DFT results

formula & space group & case & method & remark & result \\
\hline
[Cu(N$_2$)]⁻ → N$_2$ + Cu⁻ (gas phase) & - & - & ωB97M-V//ωB97X-D3(BJ) & not checked against measurements & energy of dissociation at 0 K 0.03 eV \\
SiClCH3(ads) → CH3(ads) + SiCl(ads) on Ni(111) & - & - & optB88-vdW//rev-vdW-DF2 & not checked against measurements & ΔE$_r$ (each adsorbed species calculated separately) 0.20 eV \\
Se vacancy with added O near the interface of amorphous HfO2 on monolayer WSe2 & - & 1.6 Å from interface 1, on the WSe$_2$ monolayer side & HSE06+D3(BJ) & one site in one model; not checked against measurements & E$_{bind}$ of O (isolated-atom reference, positive = stable against loss of the atom), same charge 0 with and without the atom 7.22 eV; E$_{bind}$ of O (isolated-atom reference, positive = stable against loss of the atom), same charge -2 with and without the atom 5.97 eV; binding energy (positive if bound) relative to a free O atom (Fermi level at the VBM of monolayer WSe2) 7.22 eV; binding energy (positive if bound) relative to a free O atom (Fermi level at mid-gap of monolayer WSe2) 7.22 eV; binding energy (positive if bound) relative to a free O atom (Fermi level at the CBM of monolayer WSe2) 6.50 eV \\
Nb$_4$B$_3$C$_2$ & Cmcm & at the r2SCAN equilibrium geometry, lattice constants ordered c < a < b & HSE06 + Boltzmann transport with a constant mean free path & not checked against measurements & transverse orbital magnetoresistance Δρ/ρ at Bλ = 100 T nm (averaged over three axes) 4.4 %; transverse orbital magnetoresistance Δρ/ρ at Bλ = 1000 T nm (averaged over three axes) 87 %; orbital magnetoresistance with field parallel to current (average of three axes, B times mean free path = 100 T nm) 2.2 %; orbital magnetoresistance with field parallel to current (average of three axes, B times mean free path = 1000 T nm) 22 % \\